First-principles data

According to r²SCAN+SOC, the Y2PtTe (11-20) surface in No. 160 (10.3 Å film) (remark: doubtful: it includes the strain energy of another functional's geometry) has a surface energy of 1.07 J/m².
At the r2SCAN level, a (010) surface slab of Ag2PdF4 (about 9 Å thick (on the ordered crystal's own axes), with H for the outermost F) shows an ionization potential of 5.83 eV.
According to GAM, Ag12SnSb3 in No. 42 has a density of states within about 0.4 eV of the Fermi level of 0.251 states/eV per atom.
According to r2SCAN, V2WFe4Ga in No. 47 (remark: doubtful) has a bulk modulus of 150 GPa.
At the r²SCAN+SOC level, YZrN2 in P4/mmm shows a density of states within about 0.4 eV of the Fermi level of 0.232 states/eV per atom.
At the optPBE-vdW level, Hf2Zr2Ta3NbSn4 in No. 5 shows a density of states within about 0.4 eV of the Fermi level of 0.609 states/eV per atom.
At the r²SCAN+D3(BJ) level, BiIn2SbTe6 in No. 8 shows a lattice constant a of 7.448 Å, a lattice constant b of 4.296 Å and a lattice constant c of 20.55 Å.
At the SOGGA level, the neutral tin vacancy (site 2 of 3) in Pb3CdSn3Te7 in No. 1 (28-atom cell, from the pure elements) (remark: doubtful: it includes the strain energy of another functional's geometry) shows a defect formation energy of 1.52 eV.
At the HISS level, niobium at the zinc position in chalcopyrite zinc silicon arsenide in No. 122 (6.25% Nb) shows a computed gap between filled and empty levels of 0.799 eV, a net spin moment of the cell of 1 μB and a largest spin moment on one atom of 0.692 μB.
According to PBEsol, the (11-20) surface of AgMnSe2 in R3m (5.5 Å film) (remark: not the ground state) has a net moment of 1.00 μB per atom.
According to r²SCAN+SOC, La substituting for Y in YRu2CP in C2/c (1 in 6) has a density of states within about 0.4 eV of the Fermi level of 0.351 states/eV per atom.
At the r2SCAN level, the Ba2SrPd (010) surface in No. 71 (9.1 Å film) shows a mean distance to the nearest neighbour of 3.071 Å, a distance between the film's outermost nuclei of 6.304 Å and a shortest distance between two atoms of 3.008 Å.
At the r2SCAN level, Nb4ZnSi in No. 124 shows an energy of formation of -0.35 eV per atom.
At the r²SCAN+D3(BJ) level, a 2D sheet of AgBrCl in No. 8 (1 layer) shows a mean distance to the nearest neighbour of 2.504 Å, a height between the outermost atoms of 3.070 Å, a lattice constant a of 3.561 Å and a lattice constant b of 7.352 Å.
According to LDA, the (100) surface of Y4ScAs5 in I4/m (9.0 Å film) has a work function of 4.27 eV.
At the BEEF-vdW level, the neutral tantalum vacancy (site 2 of 3) in Ta3Nb3W2C4 in No. 156 (48-atom cell, from the pure elements) (remark: doubtful: it includes the strain energy of another functional's geometry) shows a defect formation energy of 4.37 eV.
According to MS0, the neutral aluminum vacancy (next to 6 Al, 4 Ni and 4 Pt) in RuPtNi2Al4 in No. 99 (32-atom cell, from the pure elements) (remark: doubtful: it includes the strain energy of another functional's geometry) has a defect formation energy of 2.22 eV.
At the HSE06 level, mercury at the aluminum position (site 5 of 5) in Ni2Al9 in No. 14 (1 in 36) shows a density of states within about 0.4 eV of the Fermi level of 0.269 states/eV per atom.
According to HSE06, the Ti2AlC (11-20) surface in No. 160 (7.6 Å film) (remark: doubtful: it includes the strain energy of another functional's geometry) has a surface energy of 2.64 J/m².
According to HSE06, SnGeCSi5 in No. 16 has a computed band gap of 0.00 eV.
At the LDA level, a neutral barium self-interstitial in BaScAsO5 in No. 15 (32-atom cell, from the pure elements) (remark: doubtful: it includes the strain energy of another functional's geometry) shows a defect formation energy of -0.56 eV.
At the optB88-vdW level, CaSn2S5 in Pmmn shows a computed smallest direct gap of 1.183 eV.
At the PBEsol level, zirconium at the titanium position in Ti2Ni3Si4 in No. 14 (1 in 8) shows a density of states within about 0.4 eV of the Fermi level of 0.463 states/eV per atom.
At the MACE-MPA-0 (machine-learned potential) level, a neutral C interstitial in Tc2P3 in C2/m (30-atom cell, P-rich) shows a defect formation energy of 3.10 eV.
At the r2SCAN level, the (010) surface of NbVMo2B4 in Amm2 (4.7 Å film) shows a work function of 4.19 eV.
According to vdW-DF3-opt2, the BaRh4Sn6 (001) surface in No. 121 (14.4 Å film) has a computed band gap of 0.00 eV.
At the r2SCAN level, the Au2CuSn3 (11-20) surface in No. 182 (7.4 Å film) shows a work function of 4.35 eV.
According to r²SCAN+D3(BJ)-ATM, indium at the titanium position (site 1 of 2) in NbTi3O8 in No. 12 (1 in 12) has a substitution energy of 3.98 eV.
At the HSE06 level, the Ca2BiF (001) surface in No. 129 (8.8 Å film) shows a mean distance to the nearest neighbour of 2.591 Å, a distance between the film's outermost nuclei of 6.029 Å and a shortest distance between two atoms of 2.289 Å.
According to PBEsol+SOC, the (101) surface of SmCo2Si2 in I4/mmm (3.6 Å film) has a surface energy of 2.14 J/m².
At the HSE06 level, AlInSb2 in No. 38 (remark: doubtful: it includes the strain energy of another functional's geometry) shows an energy of mixing from InSb and AlSb in the Cmcm structure of 28.98 meV/atom.
According to HSE06, CsH4AlO2F4 in C2/c has a lattice constant a of 11.54 Å, a lattice constant b of 6.722 Å and a lattice constant c of 8.909 Å.